First-principles data

Within r²SCAN, 3C-SiC (space group F-43m) doped with 1.5×10²¹ cm⁻³ Al occupying 3.12% of the Si sites (periodic array of neutral dopants, at the undoped r2SCAN lattice, site symmetry -43m) (remark: not checked against measurements) is found to have a mean bond distance between the aluminum atom and its first neighbours of 1.973 Å, a distance of Al from the ideal lattice position of 0.00 Å and an average bond length of the replaced host atom before doping of 1.887 Å.